Relaxed structures from a DFT study of these cases:
- a parallel bilayer of GaS in AbbA BccB stacking; at +4% biaxial strain, sites lettered from the bottom, anions in capitals
- a parallel bilayer of GaS midway between AbbA BccB and AbbA CaaC stacking; at +4% biaxial strain, sites lettered from the bottom, anions in capitals
- a parallel bilayer of GaS in AbbA AbbA stacking; at +4% biaxial strain, sites lettered from the bottom, anions in capitals
- a parallel bilayer of GaS sliding from AbbA BccB to AbbA CaaC stacking; at +4% biaxial strain, sites lettered from the bottom, anions in capitals
- a parallel bilayer of GaS with its upper layer shifted 1/6 of the cell's long diagonal from AbbA AbbA stacking; at +4% biaxial strain, sites lettered from the bottom, anions in capitals
- a parallel bilayer of GaS with its upper layer shifted 5/12 of the cell's long diagonal from AbbA AbbA stacking; at +4% biaxial strain, sites lettered from the bottom, anions in capitals

They can include metastable forms, forms that only their symmetry keeps from distorting, and reference structures, such as a clean host or a free molecule. Many lattices were held, and may come from another functional.

A free-standing sheet (2 Ga and 2 S atoms), relaxed in r2SCAN+rVV10:
4
Lattice="3.2211 -1.8597 0 3.2211 1.8597 0 0 0 19" pbc="T T F"
S 0 0 7.27
Ga 2.147 0 8.279
Ga 2.147 0 10.721
S 0 0 11.73

A free-standing sheet (4 Ga and 4 S atoms), relaxed in r2SCAN+rVV10:
8
Lattice="3.2211 -1.8597 0 3.2211 1.8597 0 0 0 27" pbc="T T F"
S 0 0 7.109
Ga 2.147 0 8.118
Ga 2.147 0 10.559
S 0 0 11.568
S 0 0 15.432
Ga 2.147 0 16.441
Ga 2.147 0 18.882
S 0 0 19.891

A free-standing sheet (4 Ga and 4 S atoms), relaxed in r2SCAN+rVV10 with the layers' lateral shift held:
8
Lattice="3.2211 -1.8597 0 3.2211 1.8597 0 0 0 27" pbc="T T F"
S 0.012 0 7.274
Ga 2.16 0 8.283
Ga 2.137 0 10.724
S 6.427 0 11.732
S 1.087 0 15.268
Ga 3.229 0 16.276
Ga 3.21 0 18.717
S 1.063 0 19.726

A free-standing sheet (4 Ga and 4 S atoms), relaxed in r2SCAN+rVV10:
8
Lattice="3.2211 -1.8597 0 3.2211 1.8597 0 0 0 27" pbc="T T F"
S 0 0 7.484
Ga 2.147 0 8.492
Ga 2.147 0 10.934
S 0 0 11.94
S 2.147 0 15.06
Ga 4.295 0 16.066
Ga 4.295 0 18.507
S 2.147 0 19.516

A free-standing sheet (4 Ga and 4 S atoms), relaxed in r2SCAN+rVV10 with the layers' lateral shift held:
8
Lattice="3.2211 -1.8597 0 3.2211 1.8597 0 0 0 27" pbc="T T F"
S 6.435 0 7.447
Ga 2.141 0 8.456
Ga 2.154 0 10.897
S 0.007 0 11.904
S 2.678 0 15.096
Ga 4.83 0 16.103
Ga 4.836 0 18.544
S 2.688 0 19.553

A free-standing sheet (4 Ga and 4 S atoms), relaxed in r2SCAN+rVV10 with the layers' lateral shift held:
8
Lattice="3.2211 -1.8597 0 3.2211 1.8597 0 0 0 27" pbc="T T F"
S 6.44 0 7.419
Ga 2.145 0 8.427
Ga 2.151 0 10.868
S 0.001 0 11.875
S 3.222 0 15.125
Ga 5.372 0 16.132
Ga 5.366 0 18.573
S 3.219 0 19.581

A free-standing sheet (2 Ga and 2 S atoms), relaxed in r2SCAN+rVV10:
4
Lattice="3.1986 -1.8597 0 3.1986 1.8597 0 0 0 19" pbc="T T F"
S 6.395 0 7.264
Ga 2.134 0 8.279
Ga 2.134 0 10.721
S 6.395 0 11.736

A free-standing sheet (2 Ga and 2 S atoms), relaxed in r2SCAN+rVV10:
4
Lattice="3.2437 -1.8597 0 3.2437 1.8597 0 0 0 19" pbc="T T F"
S 0.002 0 7.276
Ga 2.161 0 8.279
Ga 2.161 0 10.721
S 0.002 0 11.724

A free-standing sheet (2 Ga and 2 S atoms), relaxed in rev-vdW-DF2:
4
Lattice="3.2428 -1.8722 0 3.2428 1.8722 0 0 0 19" pbc="T T F"
S 0 0 7.244
Ga 2.162 0 8.27
Ga 2.162 0 10.73
S 0 0 11.756

A free-standing sheet (4 Ga and 4 S atoms), relaxed in rev-vdW-DF2:
8
Lattice="3.2428 -1.8722 0 3.2428 1.8722 0 0 0 27" pbc="T T F"
S 0 0 7.103
Ga 2.162 0 8.129
Ga 2.162 0 10.588
S 0 0 11.616
S 0 0 15.384
Ga 2.162 0 16.412
Ga 2.162 0 18.871
S 0 0 19.897

A free-standing sheet (4 Ga and 4 S atoms), relaxed in rev-vdW-DF2 with the layers' lateral shift held:
8
Lattice="3.2428 -1.8722 0 3.2428 1.8722 0 0 0 27" pbc="T T F"
S 0.013 0 7.25
Ga 2.175 0 8.276
Ga 2.151 0 10.735
S 6.47 0 11.762
S 1.096 0 15.238
Ga 3.251 0 16.265
Ga 3.231 0 18.724
S 1.069 0 19.75

A free-standing sheet (4 Ga and 4 S atoms), relaxed in rev-vdW-DF2:
8
Lattice="3.2428 -1.8722 0 3.2428 1.8722 0 0 0 27" pbc="T T F"
S 0 0 7.457
Ga 2.162 0 8.482
Ga 2.162 0 10.942
S 0 0 11.968
S 2.162 0 15.033
Ga 4.324 0 16.058
Ga 4.324 0 18.517
S 2.162 0 19.543

A free-standing sheet (4 Ga and 4 S atoms), relaxed in rev-vdW-DF2 with the layers' lateral shift held:
8
Lattice="3.2428 -1.8722 0 3.2428 1.8722 0 0 0 27" pbc="T T F"
S 6.478 0 7.424
Ga 2.154 0 8.449
Ga 2.169 0 10.908
S 0.008 0 11.935
S 2.696 0 15.066
Ga 4.863 0 16.092
Ga 4.868 0 18.551
S 2.706 0 19.576

A free-standing sheet (4 Ga and 4 S atoms), relaxed in rev-vdW-DF2 with the layers' lateral shift held:
8
Lattice="3.2428 -1.8722 0 3.2428 1.8722 0 0 0 27" pbc="T T F"
S 6.483 0 7.391
Ga 2.159 0 8.416
Ga 2.166 0 10.876
S 0.001 0 11.902
S 3.243 0 15.098
Ga 5.409 0 16.124
Ga 5.402 0 18.584
S 3.241 0 19.609

A free-standing sheet (2 Ga and 2 S atoms), relaxed in rev-vdW-DF2:
4
Lattice="3.2201 -1.8722 0 3.2201 1.8722 0 0 0 19" pbc="T T F"
S 6.438 0 7.238
Ga 2.148 0 8.271
Ga 2.148 0 10.729
S 6.438 0 11.762

A free-standing sheet (2 Ga and 2 S atoms), relaxed in rev-vdW-DF2:
4
Lattice="3.2655 -1.8722 0 3.2655 1.8722 0 0 0 19" pbc="T T F"
S 0.002 0 7.25
Ga 2.175 0 8.27
Ga 2.175 0 10.73
S 0.002 0 11.75

A free-standing sheet (2 Ga and 2 S atoms), relaxed in optB86b-vdW:
4
Lattice="3.2352 -1.8678 0 3.2352 1.8678 0 0 0 19" pbc="T T F"
S 0 0 7.244
Ga 2.157 0 8.273
Ga 2.157 0 10.727
S 0 0 11.756

A free-standing sheet (4 Ga and 4 S atoms), relaxed in optB86b-vdW:
8
Lattice="3.2352 -1.8678 0 3.2352 1.8678 0 0 0 27" pbc="T T F"
S 0 0 7.11
Ga 2.157 0 8.138
Ga 2.157 0 10.593
S 0 0 11.623
S 0 0 15.377
Ga 2.157 0 16.407
Ga 2.157 0 18.862
S 0 0 19.89

A free-standing sheet (4 Ga and 4 S atoms), relaxed in optB86b-vdW with the layers' lateral shift held:
8
Lattice="3.2352 -1.8678 0 3.2352 1.8678 0 0 0 27" pbc="T T F"
S 0.014 0 7.253
Ga 2.17 0 8.281
Ga 2.145 0 10.736
S 6.454 0 11.766
S 1.094 0 15.234
Ga 3.244 0 16.264
Ga 3.223 0 18.719
S 1.066 0 19.747

A free-standing sheet (4 Ga and 4 S atoms), relaxed in optB86b-vdW:
8
Lattice="3.2352 -1.8678 0 3.2352 1.8678 0 0 0 27" pbc="T T F"
S 0 0 7.456
Ga 2.157 0 8.484
Ga 2.157 0 10.939
S 0 0 11.968
S 2.157 0 15.033
Ga 4.314 0 16.061
Ga 4.314 0 18.515
S 2.157 0 19.543

A free-standing sheet (4 Ga and 4 S atoms), relaxed in optB86b-vdW with the layers' lateral shift held:
8
Lattice="3.2352 -1.8678 0 3.2352 1.8678 0 0 0 27" pbc="T T F"
S 6.463 0 7.425
Ga 2.149 0 8.453
Ga 2.164 0 10.908
S 0.008 0 11.936
S 2.689 0 15.064
Ga 4.851 0 16.092
Ga 4.857 0 18.547
S 2.7 0 19.575

A free-standing sheet (4 Ga and 4 S atoms), relaxed in optB86b-vdW with the layers' lateral shift held:
8
Lattice="3.2352 -1.8678 0 3.2352 1.8678 0 0 0 27" pbc="T T F"
S 6.468 0 7.392
Ga 2.154 0 8.42
Ga 2.161 0 10.875
S 0.001 0 11.903
S 3.236 0 15.097
Ga 5.396 0 16.125
Ga 5.39 0 18.58
S 3.233 0 19.608

A free-standing sheet (2 Ga and 2 S atoms), relaxed in optB86b-vdW:
4
Lattice="3.2125 -1.8678 0 3.2125 1.8678 0 0 0 19" pbc="T T F"
S 6.423 0 7.238
Ga 2.143 0 8.273
Ga 2.143 0 10.727
S 6.423 0 11.762

A free-standing sheet (2 Ga and 2 S atoms), relaxed in optB86b-vdW:
4
Lattice="3.2578 -1.8678 0 3.2578 1.8678 0 0 0 19" pbc="T T F"
S 0.002 0 7.25
Ga 2.17 0 8.273
Ga 2.17 0 10.727
S 0.002 0 11.75

A free-standing sheet (2 Ga and 2 S atoms), relaxed in LDA:
4
Lattice="3.1814 -1.8368 0 3.1814 1.8368 0 0 0 19" pbc="T T F"
S 0 0 7.28
Ga 2.121 0 8.293
Ga 2.121 0 10.707
S 0 0 11.72

A free-standing sheet (4 Ga and 4 S atoms), relaxed in LDA:
8
Lattice="3.1814 -1.8368 0 3.1814 1.8368 0 0 0 27" pbc="T T F"
S 0 0 7.19
Ga 2.121 0 8.203
Ga 2.121 0 10.616
S 0 0 11.632
S 0 0 15.368
Ga 2.121 0 16.384
Ga 2.121 0 18.797
S 0 0 19.81

A free-standing sheet (4 Ga and 4 S atoms), relaxed in LDA with the layers' lateral shift held:
8
Lattice="3.1814 -1.8368 0 3.1814 1.8368 0 0 0 27" pbc="T T F"
S 0.01 0 7.351
Ga 2.131 0 8.364
Ga 2.112 0 10.777
S 6.352 0 11.792
S 1.071 0 15.208
Ga 3.188 0 16.223
Ga 3.173 0 18.636
S 1.052 0 19.649

A free-standing sheet (4 Ga and 4 S atoms), relaxed in LDA:
8
Lattice="3.1814 -1.8368 0 3.1814 1.8368 0 0 0 27" pbc="T T F"
S 0 0 7.593
Ga 2.121 0 8.606
Ga 2.121 0 11.02
S 0 0 12.035
S 2.121 0 14.965
Ga 4.242 0 15.98
Ga 4.242 0 18.394
S 2.121 0 19.407

A free-standing sheet (4 Ga and 4 S atoms), relaxed in LDA with the layers' lateral shift held:
8
Lattice="3.1814 -1.8368 0 3.1814 1.8368 0 0 0 27" pbc="T T F"
S 6.355 0 7.552
Ga 2.113 0 8.565
Ga 2.129 0 10.978
S 0.008 0 11.993
S 2.645 0 15.007
Ga 4.77 0 16.022
Ga 4.776 0 18.435
S 2.655 0 19.448

A free-standing sheet (4 Ga and 4 S atoms), relaxed in LDA with the layers' lateral shift held:
8
Lattice="3.1814 -1.8368 0 3.1814 1.8368 0 0 0 27" pbc="T T F"
S 6.36 0 7.517
Ga 2.118 0 8.53
Ga 2.125 0 10.943
S 0.001 0 11.958
S 3.183 0 15.042
Ga 5.307 0 16.057
Ga 5.299 0 18.47
S 3.178 0 19.483

A free-standing sheet (2 Ga and 2 S atoms), relaxed in LDA:
4
Lattice="3.1591 -1.8368 0 3.1591 1.8368 0 0 0 19" pbc="T T F"
S 6.316 0 7.274
Ga 2.108 0 8.294
Ga 2.108 0 10.706
S 6.316 0 11.726

A free-standing sheet (2 Ga and 2 S atoms), relaxed in LDA:
4
Lattice="3.2036 -1.8368 0 3.2036 1.8368 0 0 0 19" pbc="T T F"
S 0.002 0 7.286
Ga 2.134 0 8.293
Ga 2.134 0 10.707
S 0.002 0 11.714

A free-standing sheet (4 Ga and 4 S atoms), relaxed in r2SCAN+rVV10 with the layers' lateral shift held:
8
Lattice="3.2211 -1.8597 0 3.2211 1.8597 0 0 0 27" pbc="T T F"
S 3.22 1.847 7.354
Ga 2.146 -0.013 8.362
Ga 2.15 0.01 10.804
S 3.222 -1.844 11.812
S 3.222 0.449 15.188
Ga 5.371 0.455 16.196
Ga 5.367 0.478 18.638
S 3.22 0.478 19.646
